First-principles data

romarchite (SnO), H replacing O, doped with 5% hydrogen and biaxially strained by -0.75% in the (001) plane by r2SCAN+D3(BJ)-ATM => N(E) within ~0.4 eV of E_F 0.074 states/eV per atom
ordered Sb2Te0.75Se0.5S1.75 [Pm] by DFT-LDA (remark: doubtful: it includes the strain energy of another functional's geometry) => enthalpy of mixing ΔH_mix from the Pm end members Sb8Se5S7 and Sb8Te5S7 1.164 meV atom⁻¹
potassium palladium arsenide (K2PdAs2) [Cmcm] by DFT (PBEsol) => bulk modulus B_0 23 GPa
alpha-Ta2C, (10-10) facet, film thickness 13.4 Å by DFT (PBEsol) => mean nearest-neighbor separation 2.152 angstrom, z_max − z_min of the slab's atomic positions 12.07 angstrom, closest atom–atom distance 2.091 angstrom